formula	symmetry	method	electronic density of states near the Fermi level (within about 0.4 eV) [states/eV per atom]
ordered Hf₃.₅Zr₀.₅N₃	Pm, No. 6	r2SCAN-L	0.349